Simulation summary

a-In–Ga–Zn–O with cation ratio In:Ga:Zn = 3:2:1, In atom (bonded to 6 O; to 7 O without the defect; 2.64 Å from the defect) at an O vacancy (charge 0; the missing O was bonded to 3 In and 1 Ga; nearest metals Ga at 1.6 Å, In at 2.0 Å, In at 2.6 Å, In at 2.6 Å and In at 3.6 Å) / HSE06 on r2SCAN geometries (remark: such values missed their lab check, which had only other elements; a learned potential made the glass) / ¹¹⁵In NQCC (C_Q): -285 MHz
amorphous In-Zn-O with In:Zn = 2:1, In atom (bonded to 4 O and 1 H; to 5 O without the defect; 2.08 Å from the defect) at an O vacancy holding two H (charge +2; as one H on metal and a hydroxyl; the missing O was bonded to 3 In and 1 Zn; nearest metals In at 2.1 Å, In at 2.1 Å, In at 2.6 Å, Zn at 2.9 Å and In at 3.2 Å) / HSE06 on r2SCAN geometries (remark: such values missed their lab check, which had only other elements; a learned potential made the glass) / ¹¹⁵In NQCC (C_Q): -167 MHz
amorphous In-Zn-O with In:Zn = 5:1, In atom (bonded to 5 O at 2.06 to 2.23 Å), undefected host, quenched structure no. 7 / HSE06 on r2SCAN geometries (remark: such values missed their lab check, which had only other elements; a learned potential made the glass) / ¹¹⁵In NQCC (C_Q): 190 MHz